Computed values

NbTiSiGe (space group Pm) was studied in SevenNet-0 (machine-learned potential) (remark: without LO-TO splitting), where its highest Γ-point phonon frequency equals 341 cm⁻¹.

Na2CaOF2 (space group P4/mmm) (+0.5% uniaxial strain along [001]) was studied in PBEsol, where its calculated band gap E_g equals 2.22 eV.

TiGeSi (space group F222) (-3% uniaxial strain along [001]) was studied in PBE, where its volume per atom equals 14.9 Å^3/atom.

Within r2SCAN, Ag₁₀Cu₂Sn₃Sb (space group Pm) (+0.8% uniaxial strain along [010]) is found to have a volume per atom of 18.2 Å^3/atom.